Calculations on a (10$\bar{1}$0) slab of wurtzite SiGe in P6$_3$mc, no. 186 (slab thickness 13.6 Å, H-passivated) with PBEsol yield a surface formation energy with respect to the bulk and H$_2$ molecules of 0.277 J m-2. With SevenNet-0 (machine-learned potential), we obtain for a (10$\bar{1}$0) slab of hexagonal-diamond Ge (slab thickness 6.9 Å, H-passivated) a surface formation energy with respect to the bulk and H$_2$ molecules of 0.075 J m-2. With MACE-MPA-0 (machine-learned potential), we obtain for a (110) slab of 3C-SiC in F$\bar{4}$3m, no. 216 (slab thickness 4.6 Å, H-passivated) a surface formation energy with respect to the bulk and H$_2$ molecules of -0.455 J m-2.